First-principles data

According to DFT (PBE), tetragonal SnTiSi<sub>2</sub>Ge<sub>4</sub> in P-42m, no. 111 (SL with (m, n) = (1, 1)) has a bulk modulus of 59 GPa.

At the PET-OMat-S (machine-learned potential) level, rhombohedral Hf<sub>3</sub>CN in R-3, no. 148 shows a bulk modulus of 193 GPa.

At the PET-OMat-S (machine-learned potential) level, Cu2TlInS4 in I-4 shows a bulk modulus of 59 GPa.

According to PET-OMat-S (machine-learned potential), Mg4ZnCdAs4 in P-4m2 (1 + 1 superlattice) has a bulk modulus of 58 GPa.

At the DFT (PBE) level, trigonal GaAlAs<sub>2</sub> in P3m1, no. 156 (SL with (m, n) = (1, 1)) shows a bulk modulus of 64 GPa.

According to DFT (PBEsol), tetragonal Al<sub>2</sub>AsBi in P-4m2, no. 115 has a bulk modulus of 56 GPa.

According to PET-MAD-S 1.6 (machine-learned potential), trigonal SnMgAg<sub>2</sub>Y<sub>2</sub> in P3m1, no. 156 (SL with (m, n) = (1, 1)) has a bulk modulus of 63 GPa.

At the DFT-LDA level, tetragonal PbAg in P4/mmm, no. 123 (SL with (m, n) = (1, 1)) shows a bulk modulus of 84 GPa.